Simulation summary

compound	space group	case	method	remark	result
GeAsP	#4	-	HSE06 with spin–orbit coupling	-	undoped conductivity over relaxation time (best conducting, 900 K) 0.0023 ×10¹⁸ per Ω m s; undoped conductivity over relaxation time (second, 900 K) 0.0016 ×10¹⁸ per Ω m s; undoped conductivity over relaxation time (third, 900 K) 0.0014 ×10¹⁸ per Ω m s
LaMgCuP2	#156	at a temperature of 300 K	r2SCAN	-	frequency below which heat is carried (50%) 62 cm-1; frequency below which heat is carried (90%) 197 cm-1
BiMnO(PO4)	#14	-	r2SCAN+U	-	rms displacement along one axis at 298 K (Bi) 0.082 Å; rms displacement along one axis at 298 K (Mn) 0.087 Å; rms displacement along one axis at 298 K (P) 0.075 Å; rms displacement along one axis at 298 K (O) 0.102 Å
ZrTiS6	#6	-	HSE06	-	electronic permittivity 7.57; refractive index 2.75; birefringence 0.691; reflectance below the gap 0.218; electronic polarisability 25.9 Å³ per formula unit
TlTbTe2	#166	-	r2SCAN with spin–orbit coupling	The undoped crystal's own electrons and holes change the coefficient by 10 μV/K or more up to 10¹⁸ per cm³ at 900 K, and the second set's often at heavier doping and lower temperature too. Those values hang on the gap, and on giving electrons and holes the same relaxation time. r2SCAN usually makes a gap too narrow. In the DFT code and without spin-orbit coupling, HSE06 gives these bands a gap of 0.94 eV	undoped Seebeck coefficient (a, 600 K) 34 μV/K; undoped Seebeck coefficient (a, 900 K) -5 μV/K; undoped Seebeck coefficient (c, 600 K) 553 μV/K; undoped Seebeck coefficient (c, 900 K) 391 μV/K
rubidium hexachloroplatinate	#225	electron carriers	HSE06 with spin–orbit coupling	-	highest power factor over relaxation time (300 K) 9.8 ×10¹⁰ W/(m K² s); highest power factor over relaxation time (600 K) 24 ×10¹⁰ W/(m K² s); highest power factor over relaxation time (900 K) 35 ×10¹⁰ W/(m K² s)
defect chalcopyrite CdAl2Se4	I-4	at 600 K	r2SCAN+rVV10	-	frequency below which heat is carried in 100 nm grains (50%) 40 cm-1; frequency below which heat is carried in 100 nm grains (90%) 102 cm-1
RhRuF6	#148	at a temperature of 600 K	r2SCAN	-	lattice thermal conductivity 9.1 W/(m K); isotopically pure lattice thermal conductivity 9.2 W/(m K); lattice thermal conductivity in 100 nm grains 7.1 W/(m K); lattice thermal diffusivity 2.8 mm²/s; isochoric heat capacity 3.25 MJ/(m³ K); heat capacity weighted anharmonic linewidth percent of frequency 4.1
InAlAs2	#160	-	r2SCAN with spin–orbit coupling	-	undoped Seebeck coefficient (a, 600 K) -512 μV/K; undoped Seebeck coefficient (a, 900 K) -335 μV/K; undoped Seebeck coefficient (c, 600 K) -796 μV/K; undoped Seebeck coefficient (c, 900 K) -558 μV/K
α-aluminum phosphate	-	holes in the valence band	HSE06 with spin–orbit coupling	The holes are so heavy that they may hop rather than move in bands, which the calculation assumes	Seebeck coefficient at 300 K (doping 1e+18 per cm³) 773 μV/K; Seebeck coefficient at 300 K (doping 1e+19 per cm³) 574 μV/K; Seebeck coefficient at 300 K (doping 1e+20 per cm³) 376 μV/K; Seebeck coefficient at 300 K (doping 1e+21 per cm³) 180 μV/K
antifluorite Li2S	Fm-3m	-	r2SCAN	-	isochoric specific heat at 298 K 1.36 J/(g K)
orthorhombic ruthenium diboride	-	-	r2SCAN	-	thermal expansion at 300 K (a) 7.7 ppm/K; thermal expansion at 300 K (b) 4.2 ppm/K; thermal expansion at 300 K (c) 2.9 ppm/K